First-principles data

## zirconium molybdenum oxide (ZrMo₂O₅) (P1̄)
r²SCAN results
crystallographic density Dx: 6.36 g cm⁻³
signed distance to the hull of all other phases (positive above): 123 meV atom⁻¹
E_coh: 6.36 eV per atom
DOS at the Fermi level: 0.14 per eV per atom

## CaNiIn2O5 (Cmcm)
r2SCAN+U results
magnetization M: 0.00 μ_B/atom